DFT results

We ran PBEsol ΔSCF on HSE06 geometries on a Hf atom (bonded to 6 O at 1.98 to 2.13 Å; 3.5 Å from the defect's centre; 3.4 Å into the amorphous HfO2 from the interface) at interstitial H (charge +1; 5.8 Å into the amorphous HfO2 from the interface) in a stack of amorphous HfO₂/amorphous SiO₂ heterostructure (remark: atoms' shifts narrowly missed their lab check; one small model of the interface; the frozen core made Hf's shifts 21% too large in test molecules) and found that its Hf 4f binding energy shift with respect to the same atom without the defect is 0.12 eV, its initial-state Hf 4f binding energy shift relative to the same atom in the defect-free structure is 0.13 eV and its core-hole screening contribution to the Hf 4f shift with respect to the same atom in the absence of the defect is -0.01 eV.